DFT-PBE gives CuYBaS3 (Cmcm) a net magnetic moment of 0.00 μB per atom.
hybrid DFT (HSE06) gives USr2BaO6 (Pc) a computed least direct gap of 4.21 eV.
DFT (r2SCAN) gives CuBiCl4 (I41/a) a density of 4.93 g/cm³ and a cohesive energy of 2.85 eV/atom.
DFT (r2SCAN) gives KCuTi2S4 (R-3m) (remark: the magnetic order is undecided) a net magnetic moment of 0.23 μB per atom.
DFT (r2SCAN) gives Sn10Nb2Cs5 (Amm2) a net magnetic moment of 0.00 μB per atom.
DFT-PBE gives ReYB4 (Cmmm) a net magnetic moment of 0.00 μB per atom.
hybrid DFT (HSE06) predicts that NaTaO3 (Fd-3m) has a computed band gap of 4.24 eV. Experiment gives NaTaO3 (orthorhombic, Pnma) a band gap of 4.1 eV (direct).
r2SCAN+rVV10 predicts that AuTlS2 (Cmcm) (treated as non-magnetic) has a volume of 28.1 Å³ per atom.
PBEsol+DMFT at 600 K, paramagnetic gives CrAlCl6 (R3) (double counting: following, kelvin: 600) a gap of the paramagnet by DMFT of 2.1 eV, a paramagnet's largest lasting local moment along one axis by DMFT of 3.1 μB and a largest instantaneous local moment along one axis by DMFT of 3.23 μB.
PBE force theorem gives Co6RhPd (P-6m2) (transition: Curie) a Curie-Weiss temperature by the force theorem of 1628 K, a magnon bandwidth by the force theorem of 608 meV and a spin-wave stiffness by the force theorem of 639 meV Å².
r2SCAN+U+rVV10 gives WVRbBr6 (P312) a computed least direct gap of 3.06 eV.
RPBE predicts that Pt3Y2Si (P-1) (compare: mixture) has a volume in RPBE of 19.94 Å³ per atom and a formation energy in RPBE of -1.172 eV per atom.
DFT (r2SCAN) gives PdRb2Te2 (Immm) a formation energy of -0.95 eV per atom.
DFT-PBE predicts that PtPdFe (Imm2) has a formation energy of -0.16 eV per atom.
DFT (r2SCAN) predicts that HgLi (Fd-3m) has a density of 9.31 g/cm³, an energy above competing phases of 46 meV/atom, a cohesive energy of 1.35 eV/atom and a states at Fermi level of 0.30 per eV per atom.
PBEsol against the same mixture gives InTm2 (P63/mmc) (compare: mixture) an energy in PBEsol above the mixture of its competing phases of -20 meV per atom.
DFT (r2SCAN) predicts that Pt2Ti (Immm) has a density of 15.90 g/cm³, an energy above competing phases of 43 meV/atom, a cohesive energy of 6.29 eV/atom and a states at Fermi level of 0.57 per eV per atom.
DFT (r2SCAN) gives K5Cu4O7(O2) (P1) a density of 3.15 g/cm³, an energy above competing phases of 99 meV/atom, a cohesive energy of 3.59 eV/atom and a states at Fermi level of 0.23 per eV per atom.
DFT (r2SCAN) gives MnCo4P (Pmn21) a formation energy of -0.16 eV per atom.
DFT (r2SCAN) gives Ca4EuO5 (P4/nmm) (remark: the magnetic order is undecided) a largest atomic moment of 6.59 μB, a magnetisation of 0.57 T, a size of the spin polarisation at Fermi level of 97 % and a lead of parallel spins over the best other order of 0.0 meV per magnetic atom.
r2SCAN, from the Fermi surface gives Ni8MnY3 (R-3m) a mean plasma frequency of 2.60 eV.
PBE force theorem, mean field predicts that OsMnSr2O6 (C2/c) (transition: Curie) has a mean-field Curie temperature by the force theorem of 692 K.
DFT (r2SCAN) predicts that Ag3TlO3 (P2/c) has a formation energy of -0.36 eV per atom.
DFT-PBE predicts that MoTi3C2Se2 (P3m1) has a formation energy of -0.83 eV per atom.
r2SCAN+rVV10 predicts that BiTeF (P3m1) has a density of 7.97 g/cm³, an energy above competing phases of 94 meV/atom and a cohesive energy of 3.22 eV/atom.
DFT (r2SCAN) gives WMnSi (Cmcm) a density of 11.70 g/cm³, an energy above competing phases of 4 meV/atom, a cohesive energy of 5.55 eV/atom and a states at Fermi level of 0.57 per eV per atom.
r2SCANh gives AlNaS2 (R-3m) a formation energy of -1.41 eV per atom.
DFT-PBE gives Os4CaB4 (P42/n) a density of 12.21 g/cm³, a cohesive energy of 6.99 eV/atom and a states at Fermi level of 0.89 per eV per atom.
PBE, unrelaxed predicts that NiAs-type NiSe has a mean altermagnetic splitting in PBE of 0.000 eV, a largest altermagnetic splitting in PBE of 0.00 eV, a spin polarisation of a current along its best direction in PBE of 0.0 % and a largest site moment in PBE of 0.00 μB.
DFT (r2SCAN) predicts that V2K9P4F5 (I4mm) has a density of 2.18 g/cm³, an energy above competing phases of 50 meV/atom and a cohesive energy of 3.48 eV/atom.
DFT-PBE gives Fe4K2O7 (P-31m) a net magnetic moment of 0.00 μB per atom.
hybrid DFT (HSE06) gives Pd3BrCl5 (P-1) a computed least direct gap of 2.23 eV.